Simulation summary

* Fe3C (space group P6322), (10-10) surface: r²SCAN surface formation energy 2.36 J/m2
* Li2SnTeO6 (space group Pnn2), (100) surface: r²SCAN surface formation energy 1.09 J/m2
* Zr2Y3N4 (space group P-3m1, trigonal), (01-13) facet: PBEsol surface formation energy 1.23 J/m2
* Sc2O (space group Fd-3m, cubic), (311) facet: r²SCAN surface formation energy 1.45 J/m2
* Nb2TaB2 (space group P4/mbm, tetragonal), (211) facet: r²SCAN surface formation energy 3.28 J/m2
* ZnCa4O5 (space group C2/m, monoclinic), (101) facet: r²SCAN surface formation energy 0.71 J/m2
* Sc5Sb4Se (space group Immm, orthorhombic), (103) facet: r2SCAN+rVV10 surface formation energy 0.87 J/m2
* Rh5VMg2B2 (space group P4/mbm, tetragonal), (310) facet: PBEsol surface formation energy 2.33 J/m2
* CdCu2GeSe2S2 (space group Pmn21, orthorhombic), (110) facet: r²SCAN surface formation energy 0.29 J/m2
* ordered In0.25Ga0.75As (space group P-43m, cubic), (110) facet: r2SCAN+rVV10 surface formation energy 0.79 J/m2
* KAlSb4 (space group Pnma), (001) surface: r2SCAN+rVV10 surface formation energy 0.56 J/m2
* NiSb2O4 (space group P42/mbc), (100) surface: r2SCAN+U+rVV10 surface formation energy 0.72 J/m2
* GaC3NH12 (space group R3m, rhombohedral), (11-23) facet: r2SCAN+rVV10 (remark: may be polar) surface formation energy 0.28 J/m2
* ZnRh3Sr2 (space group R-3m, rhombohedral), (11-23) facet: r²SCAN surface formation energy 1.09 J/m2
* BiOS (space group I4/mmm), (102) surface: r2SCAN+rVV10 surface formation energy 0.66 J/m2
* Ti3Ca2O8 (space group C2/m, monoclinic), (110) facet: r2SCAN+U surface formation energy 1.00 J/m2
* YCo2B2 (space group I4/mmm), (116) surface, no spin: r²SCAN surface formation energy 2.31 J/m2
* inverse perovskite Sr3GeO (space group Pnma, orthorhombic), (120) facet: r²SCAN surface formation energy 0.79 J/m2
* Rh2In5 (space group P63/mmc), (0001) surface: r2SCAN+rVV10 surface formation energy 0.94 J/m2
* CuDyBaTe3 (space group Cmcm, orthorhombic), (011) facet: r2SCAN+rVV10 surface formation energy 0.51 J/m2
* SnZnAg2Te4 (space group I-4, tetragonal), (114) facet: r2SCAN+rVV10 (remark: perhaps lowered by a distortion) surface formation energy 0.45 J/m2
* Zr3Sr4O10 (space group Fmm2, orthorhombic), (100) facet: r²SCAN (remark: perhaps lowered by a distortion) surface formation energy 1.07 J/m2
* InPtSr (space group Pnma, orthorhombic), (101) facet: r²SCAN surface formation energy 0.69 J/m2
* Sr(IO3)2·H2O (space group P21/c, monoclinic), (210) facet: r²SCAN surface formation energy 0.41 J/m2